Computed values

BiCu (space group #51), under biaxial strain of +1% in the (001) plane / r2SCAN+D3(BJ) / energy relative to the unstrained cell: 2.003 meV/atom / mean in-plane stress, positive in tension: 1.585 GPa
Lu2Pt2In (space group P4/mbm), on the lattice of Y2Pt2In / SevenNet-0 (machine-learned potential) / elastic constant C44: 26.04 GPa / Poisson's ratio (Hill average): 0.373 / longitudinal speed of sound in a polycrystal: 2.974 km/s / transverse speed of sound in a polycrystal: 1.337 km/s / elastic Debye temperature: 159.1 K
V<sub>2</sub>W<sub>7</sub> (space group #164) / BEEF-vdW (remark: doubtful: it includes the strain energy of another functional's geometry) / energy of formation: -0.1 eV per atom
Ba<sub>2</sub>CuO<sub>3</sub> (space group #71), under biaxial strain of -0.8% in the (001) plane / DFT-LDA / calculated band gap: 0.0 eV
Se<sub>6</sub>Ti<sub>2</sub>W (space group #162) / PBEsol+SOC / density of states within about 0.2 eV of the Fermi level: 0.568 states/eV per atom / largest spin moment on one atom: 0.819 μB / largest orbital moment on one atom, in size: 0.063 μB
scandium disilicide (space group #225) / RPA@r2SCAN / energy of formation: 0.2 eV per atom
Cd<sub>2</sub>STe<sub>3</sub>Zn<sub>2</sub> (space group #160) / Stillinger-Weber (force field) / elastic constant C44: 21.37 GPa / Poisson's ratio (Hill average): 0.318 / longitudinal speed of sound in a polycrystal: 3.773 km/s / transverse speed of sound in a polycrystal: 1.950 km/s / elastic Debye temperature: 212.9 K
As<sub>2</sub>O<sub>6</sub>Ra (space group #162) / LAK / hole mass (harmonic mean over directions): 2.255 m_e
CdHgTe<sub>3</sub>Zn (space group #156) / r2SCAN meta-GGA (remark: without LO-TO splitting) / top optical phonon: 176 cm⁻¹
MgPRh<sub>5</sub> (space group #123), in the unit cell of MgPt<sub>5</sub>P / optB86b-vdW / calculated band gap: 0.0 eV
rock-salt ScN (space group Fm-3m), +1% biaxial strain in the (001) plane / r2SCAN meta-GGA / lowest optical phonon at the zone centre (negative if imaginary): 273.4 cm⁻¹
CoPd<sub>2</sub> (space group #63), spin-parallel state / WC / density of states within about 0.4 eV of the Fermi level: 1.167 states/eV per atom / spin polarisation near the Fermi level: -66.81 % / largest spin moment on one atom: 2.039 μB